First-principles data

Formula & Symmetry & Functional & Magnetization M [μ_B/atom] \\
\hline
ScZr2Be3Si3 & P-62m, no. 189 & DFT (r2SCAN) & 0.00 \\